{"formula": "tetragonal W₃Mo₂", "sg": "I4/mmm, #139", "xc": "LAK", "volume per atom [Å³/atom]": 16}
{"formula": "monoclinic ScCu₂AlO₄", "sg": "C2/m, #12", "xc": "MACE-MPA-0 (machine-learned potential)", "remark": "without LO-TO splitting", "highest phonon wavenumber at q = 0 (without LO–TO splitting) [1/cm]": 698}
{"formula": "TiGeO4", "sg": "Cmmm", "case": "on the lattice of SiGeO4", "xc": "HSEsol", "computed min. direct gap [eV]": 3.171}
{"formula": "ZrTi2MoN4", "sg": "R3m", "xc": "revPBE", "average DOS within approximately ±0.2 eV of the Fermi level [states/eV per atom]": 0.466}
{"formula": "GeSi3", "sg": "P3m1", "case": "+2% biaxial strain in the (10-10) plane", "xc": "GGA-PBEsol", "E_strained − E_unstrained [meV per atom]": 10.36, "mean in-plane stress σ∥ (positive = tensile) [GPa]": 3.745}
{"formula": "AlB2-type HfB2", "sg": "P6/mmm", "case": "at 8 GPa", "xc": "PET-OMAD-S (machine-learned potential)", "remark": "without LO-TO splitting", "highest phonon wavenumber at q = 0 (without LO–TO splitting) [1/cm]": 801}
{"formula": "orthorhombic TlGaSe₂", "sg": "I222, #23", "case": "uniaxial strain ∥ [010]: +2%", "xc": "HSE06@PBE", "computed min. direct gap [eV]": 1.088}
{"formula": "cubic YMn₄Cu₃O₁₂", "sg": "Im-3, #204", "xc": "r²SCAN", "max. atomic spin moment ms [μ_B]": 3.350}
{"formula": "orthorhombic VNi₃Si₈", "sg": "Cmmm, #65", "xc": "GGA-PBEsol", "mass density [g/cm³]": 4.636, "average nearest-neighbor distance [Å]": 2.337, "a-axis length [Å]": 7.758, "b-axis lattice constant [Å]": 11.29, "unit-cell parameter c [Å]": 3.694, "mean V-site bond distance (CN = 8) [Å]": 2.411}
{"formula": "tetragonal Fe₅Co₂MnNi₂", "sg": "P4/mmm, #123", "xc": "r²SCAN", "average DOS within approximately ±0.2 eV of the Fermi level [states/eV per atom]": 0.791, "electron spin polarization in an energy window around EF [%]": -65.60, "max. atomic spin moment ms [μ_B]": 3.208}
{"formula": "tetragonal Sr₂ZrIrO₆", "sg": "P4/mmm, #123", "xc": "LDA", "computed energy gap [eV]": 0.0}
{"formula": "wurtzite InP", "sg": "P63mc", "xc": "GFN1-xTB (tight binding)", "isotropic shear modulus μ (Hill approximation) [GPa]": 25.08, "E_VRH [GPa]": 66.97, "C11 [GPa]": 102.4, "C12 [GPa]": 53.18, "C13 [GPa]": 43.25, "C33 [GPa]": 126.8, "experiment": "InP (zincblende, F-43m): shear modulus = 36.5 GPa (isotropic polycrystal average), Young's modulus = 93.8 GPa (isotropic polycrystal average)"}